When tetragonal WRu5Al4 in P4/mmm is calculated with MACE-MPA-0 (machine-learned potential), the bulk modulus is 219 GPa.
We ran DFT (PBEsol) on rock-salt KBr in Fm-3m and found that its computed band gap is 4.33 eV. Measurements on KBr (Fm-3m) find a band gap of 7.4 eV.
We ran DFT (PBEsol) on the hexagonal TiAl2 (10-10) surface in P63/mmc (13.2 Å film) and found that its work function is 4.11 eV.
When substitutional Hg on the In site in orthorhombic Mg2InBi in Pmmn (1 in 8) is calculated with HSEsol, the density of states within about 0.4 eV of the Fermi level is 0.393 states/eV per atom.
When the tetragonal BaAgSn (100) surface in P4/nmm (9.7 Å film) is calculated with r2SCAN+SOC, the surface energy is 0.60 J/m2.
We ran DFT (PBEsol) on substitutional Zr on the Ru site in tetragonal RuAl2 in I4/mmm (1 in 9) (remark: doubtful) and found that its substitution energy is 3.13 eV.
We ran WC on monoclinic Zn2SnSi2O8 in C2/m and found that its computed widest gap near the Fermi level is 1.769 eV and its computed gap between filled and empty levels is 1.769 eV.
We ran r2SCAN meta-GGA on substitutional As on the Sb site in cubic potassium metaantimonate in Fd-3m (1 in 8) and found that its lattice constant a is 10.42 Å, its mean distance from the doped site to its 6 nearest neighbours is 1.875 Å and its change in volume per atom is -2.183 %.
We ran DFT (PBEsol) on the (11-20) surface of Sc2MnRh3 in P-3m1 (8.8 Å film) and found that its work function is 4.17 eV.
When neutral antisite Cu on the Pd sublattice (next to 2 Bi, 2 Cu and 8 Pd) in tetragonal Pd6CuBi in P4/mmm (32-atom cell) is calculated with r2SCAN meta-GGA, the density of states within about 0.4 eV of the Fermi level is 0.755 states/eV per atom.
When triclinic C16N8H48Br3Cl in P1 is calculated with DFT (PBEsol) (remark: doubtful), the hole mass (harmonic mean over directions) is 3.051 m_e.
When Cl substituting for Te in Cu2AlTeSe2 in Cm (1 in 6) is calculated with HSE06 hybrid DFT, the density of states within about 0.4 eV of the Fermi level is 0.396 states/eV per atom.
When substitutional P on the S site (site 4 of 4) in rhombohedral TaWS4 in R3m (1 in 16) is calculated with r2SCAN+D3(BJ), the density of states within about 0.4 eV of the Fermi level is 0.315 states/eV per atom.
We ran r2SCAN meta-GGA on Ca substituting for Y in YRu2CP in C2/c (1 in 6) and found that its substitution energy is 1.03 eV.
We ran r2SCAN meta-GGA on Pb6Se5Te in C2/m and found that its lattice constant a is 7.641 Å, its lattice constant b is 13.25 Å, its lattice constant c is 7.643 Å, its density is 8.044 g/cm³, its mean distance to the nearest neighbour is 3.079 Å and its β of the conventional cell is 109.5 °.
When a neutral Cs interstitial in trigonal CsHgAlF6 in P312 (27-atom cell) is calculated with HSE06 hybrid DFT, the largest shift of a host atom is 0.902 Å.